Calculated properties

| formula | symmetry | theory | remark | excess enthalpy over a mechanical mixture of P4̄m2 Y₂TiIrSi₂ and P4̄m2 Y₂HfIrSi₂ [meV/atom] |
|---|---|---|---|---|
| tetragonal Y₄HfTiIr₂Si₄ | No. 121 | SOGGA | doubtful: it includes the strain energy of another functional's geometry | 7.927 |